First-principles data

Calculations on TiVW2C4 (R-3m) with DFT (r2SCAN) yield a shear modulus G of 245 GPa and an E of 590 GPa.
With DFT (r2SCAN), we obtain for SiC (P-3m1, trigonal) a shear modulus G of 192 GPa and an E of 448 GPa. Experimentally, SiC (phase not stated) has a shear modulus of 192 GPa. Experimentally, SiC (α, P63mc) has a Young's modulus of 430 GPa (ceramic, extrapolated to zero porosity).
Calculations on ScNaS<sub>2</sub> (R-3m, rhombohedral) with r²SCAN+rVV10 yield a shear modulus G of 41 GPa and an E of 99 GPa.
With DFT (r2SCAN), we obtain for Hf2GaAl (Amm2) a shear modulus G of 75 GPa and an E of 189 GPa.
Calculations on Nb<sub>2</sub>CaO<sub>4</sub> (Pbcm, orthorhombic) with DFT (r2SCAN) yield a shear modulus G of 74 GPa and an E of 193 GPa.
Calculations on InPt<sub>2</sub>Se<sub>3</sub> (P-3m1, trigonal) with DFT (r2SCAN) yield a shear modulus G of 28 GPa and an E of 71 GPa.
With DFT (r2SCAN), we obtain for Hf<sub>3</sub>Lu<sub>2</sub> (P2<sub>1</sub>/m, monoclinic) a shear modulus G of 48 GPa and an E of 120 GPa.
Calculations on Sn<sub>2</sub>Ni (Cmce, orthorhombic) with DFT (r2SCAN) yield a shear modulus G of 41 GPa and an E of 106 GPa.
Calculations on B8SbAs5P2 (Pm) with DFT (r2SCAN) yield a shear modulus G of 139 GPa and an E of 314 GPa.
With DFT (r2SCAN), we obtain for Sc<sub>4</sub>Mg<sub>3</sub>O<sub>6</sub>N<sub>2</sub> (I4/mmm, tetragonal) a shear modulus G of 132 GPa and an E of 318 GPa.
Calculations on MoLa<sub>6</sub>Sb<sub>2</sub> (P-62m, hexagonal) with DFT (r2SCAN) yield a shear modulus G of 21 GPa and an E of 54 GPa.
Calculations on LuCaBaHO<sub>3</sub> (Pnma, orthorhombic) with DFT (r2SCAN) yield a shear modulus G of 52 GPa and an E of 130 GPa.
With r²SCAN+U, we obtain for Pt2In2O7 (Fd-3m) a shear modulus G of 110 GPa and an E of 283 GPa.
Calculations on Zr2Ru3Si (P63/mmc) with DFT (PBEsol) yield a shear modulus G of 68 GPa and an E of 184 GPa.
Calculations on PbF<sub>2</sub> (Fm-3m, cubic) with DFT (r2SCAN) yield a shear modulus G of 25 GPa and an E of 67 GPa. When it is measured, the shear modulus is 22.7 GPa (β) and the Young's modulus is 60.6 GPa (β).
Calculations on VMn<sub>6</sub>Si<sub>11</sub>O<sub>30</sub> (P1, triclinic) with r²SCAN+U yield a shear modulus G of 80 GPa and an E of 202 GPa.
Calculations on Ir<sub>2</sub>BaO<sub>6</sub> (P-31m, trigonal) with DFT (r2SCAN) yield a shear modulus G of 33 GPa and an E of 90 GPa.
With DFT (r2SCAN), we obtain for Pt<sub>8</sub>Fe (I4/mmm, tetragonal) a shear modulus G of 87 GPa and an E of 236 GPa.
With DFT (r2SCAN), we obtain for GaAgGe<sub>2</sub>O<sub>6</sub> (C2/c, monoclinic) a shear modulus G of 52 GPa and an E of 138 GPa.
Calculations on AlCoNb (Cmcm, orthorhombic) with DFT (r2SCAN) yield a shear modulus G of 94 GPa and an E of 240 GPa.
Calculations on Nb<sub>3</sub>ScS<sub>6</sub> (P6<sub>3</sub>22, hexagonal) with DFT (r2SCAN) yield a shear modulus G of 64 GPa and an E of 157 GPa.
With r²SCAN+rVV10, we obtain for InBe<sub>2</sub>AgTe<sub>4</sub> (I-4, tetragonal) a shear modulus G of 25 GPa and an E of 64 GPa.
Calculations on Nb<sub>12</sub>Cs<sub>5</sub>O<sub>32</sub> (C2/m, monoclinic) with DFT (r2SCAN) yield a shear modulus G of 22 GPa and an E of 58 GPa.
Calculations on Ti<sub>7</sub>N<sub>8</sub> (Fm-3m, cubic) with DFT (r2SCAN) yield a shear modulus G of 201 GPa and an E of 482 GPa.
With DFT (r2SCAN), we obtain for Ru<sub>3</sub>CoSi<sub>4</sub> (Im-3m, cubic) a shear modulus G of 95 GPa and an E of 254 GPa.
Calculations on MgSb<sub>2</sub> (Immm, orthorhombic) with r²SCAN+rVV10 yield a shear modulus G of 27 GPa and an E of 69 GPa.
With r²SCAN+U, we obtain for Sr5Cu2O8 (I4/mmm) a shear modulus G of 48 GPa and an E of 125 GPa.
Calculations on Pt<sub>9</sub>Ni<sub>3</sub>Ti<sub>3</sub>Sc (C2/m, monoclinic) with DFT (r2SCAN) yield a shear modulus G of 104 GPa and an E of 271 GPa.
With DFT (r2SCAN), we obtain for Ta3Pd2S6 (P63/mmc) a shear modulus G of 29 GPa and an E of 80 GPa.
With DFT (r2SCAN), we obtain for Mo<sub>2</sub>Cu<sub>3</sub>K<sub>3</sub>S<sub>7</sub> (P2<sub>1</sub>, monoclinic) a shear modulus G of 11 GPa and an E of 28 GPa.
With DFT (r2SCAN), we obtain for AlMg<sub>2</sub>CuTe<sub>4</sub> (I-4, tetragonal) a shear modulus G of 19 GPa and an E of 49 GPa.
With DFT (r2SCAN), we obtain for Gd<sub>5</sub>Ba<sub>2</sub>Sb<sub>3</sub>Te<sub>4</sub> (P3m1, trigonal) a shear modulus G of 29 GPa and an E of 74 GPa.